Calculated properties

Within r²SCAN+SOC, a (010)-oriented surface of C4HfMoTa2 (C2/m) (6.3 Å thick layer) is found to have an electron work function of 4.01 eV. Within DFT-HSE06, a (010)-oriented surface of AsBi2S2 (C2/m) (6.1 Å thick layer) is found to have a γ_surf of 0.53 J m⁻². The (110) surface of Bi2OSF2 (Pmc21) (10.3 Å film) was studied in DFT-PBEsol, where its theoretical smallest direct gap equals 2.381 eV. Within DFT-r2SCAN, a neutral In monovacancy (V_In) (site 3 of 5) in Ag3In5 (Pmm2) (indium-rich, 32 atoms/cell) is found to have a formation energy E_f of 0.36 eV. A substitutional Pt impurity at the Fe site (Pt_Fe) (site 2 of 2) in Fe4Mn3 (R3) (1/20 substitution) was studied in DFT-HSE06 (remark: doubtful: this method may have relaxed the cell to another structure than the given one), where its substitutional energy equals -1.55 eV. Within mBEEF, a (010)-oriented surface of wolframite-type scandium niobate (5.7 Å thick layer) (remark: doubtful: it includes the strain energy of another functional's geometry) is found to have a γ_surf of 0.73 J m⁻². A (100)-oriented surface of AgBaBi (P4/nmm) (5.0 Å thick layer) was studied in DFT-r2SCAN, where its E_vac − E_VBM equals 2.75 eV. Within DFT-r2SCAN, a (110)-oriented surface of NiPbTh (F-43m) (11.6 Å thick layer) is found to have an electron work function of 3.55 eV. Ti4NbCN4 (R3m) was studied in r²SCAN+SOC, where its mean density of states in a window of roughly ±0.4 eV centred on E_F equals 0.373 states/eV per atom. Within DFT-HSE06, a substitutional Bi impurity at the S site (Bi_S) in a sheet of SSeSn (1/12 substitution) is found to have a lattice parameter along the a axis of 3.761 Å, a cell length b of 6.493 Å, a height difference Δz between the highest and lowest atoms of 3.703 Å, a mean distance between the dopant and its 3 nearest neighbours of 3.031 Å and a relative change in area per atom of 0.799 %. Within vdW-DF2, a neutral Ni monovacancy (V_Ni) (8-fold site) in Al5Ni3Pt2 (P4/mmm) (40-atom supercell) is found to have a mean density of states in a window of roughly ±0.4 eV centred on E_F of 0.391 states/eV per atom. Within DFT (LDA), a neutral Zn-on-Cd antisite defect (Zn_Cd) (site 3 of 3) in Cd3SSe3Zn (Pm) (32-atom supercell) is found to have a theoretical width of the largest electronic gap close to E_F of 0.392 eV and a theoretical energy gap between occupied and unoccupied states of 0.392 eV. Within DFT-r2SCAN, a (11-20)-oriented surface of Cd2MgSSe2 (P3m1) (7.8 Å thick layer) is found to have an EA of 3.96 eV. Within DFT-r2SCAN, a (101)-oriented surface of B11 AgTi (P4/nmm) (10.8 Å thick layer) is found to have a mean nearest-neighbour distance of 2.809 Å, a z_max − z_min of the slab's atomic positions of 10.19 Å and a closest atom–atom distance of 2.714 Å. Within DFT-r2SCAN, a (001)-oriented surface of Nb5Ru6Ta (Immm) (12.6 Å thick layer) is found to have a γ_surf of 2.67 J m⁻². A neutral Li vacancy in LiCa2NTe (P4/mmm) (30-atom cell) was studied in DFT-HSE06, where its theoretical width of the largest electronic gap close to E_F equals 1.172 eV, its theoretical energy gap between occupied and unoccupied states equals 0.000 eV, its net magnetic moment of the simulation cell (spin only) equals 1 μB and its largest atomic spin magnetic moment equals 0.186 μB. A substitutional Ga impurity at the Fe site (Ga_Fe) in FeO6Sn2Zn (R3) (1/4 substitution) was studied in DFT (LDA) (remark: doubtful: it includes the strain energy of another functional's geometry), where its substitutional energy equals -1.29 eV. Within DFT-PBEsol, a neutral P monovacancy (V_P) (6-fold site) in P4Ru6Sc (P-6m2) (33-atom supercell) is found to have a mean density of states in a window of roughly ±0.4 eV centred on E_F of 0.595 states/eV per atom. P substituting for N (4-fold site) in SrHf2N3 (C2/m) (1 in 15) was studied in SG4, where its mean density of states in a window of roughly ±0.4 eV centred on E_F equals 0.265 states/eV per atom. Within AM05, a (11-20)-oriented surface of Nb2Ru3Ti (P-3m1) (8.8 Å thick layer) is found to have an electron work function of 4.02 eV. Within PET-OMat-S (machine-learned potential), Ba5Zn4Cd2 (Amm2) is found to have an average volume per atom of 33.9 Å3/atom. Within MS1, a substitutional Cu impurity at the Au site (Cu_Au) in AgAuBaS2 (C2/m) (1/6 substitution) (remark: doubtful: it includes the strain energy of another functional's geometry) is found to have a substitutional energy of -0.08 eV. The neutral Kr interstitial (Kr_i) in As3Au5Ba2 (P-4m2) (supercell size: 30 atoms, reference: pure elements) was studied in DFT-PBEsol (remark: doubtful: it relaxed to a cell whose proportions differ from the given one's by over 8%), where its formation energy E_f equals 3.38 eV. Within DFT-r2SCAN, a slab model of the (100) surface of Ga2HfY2 (around 14 Å in thickness, indices relative to the ordered structure's axes, outermost Ga exchanged for In) is found to have a mean density of states in a window of roughly ±0.2 eV centred on E_F of 0.927 states/eV per atom.